Calculated properties

Task: estimate the r²SCAN+rVV10 result for the band of the Si-O stretch of O bonded to C and Si (mixed with the O-C stretch of CH3 bonded to O; motion of the slab's own bonds; 8 modes per cell) on α-cristobalite SiO2(101) with 4.9 OCH3 per nm² (1.6 nm² cell) (remark: not checked against measurements; less sure, as it couples to atoms that were held).
Answer: surface-normal component of the infrared intensity per cell 180 km/mol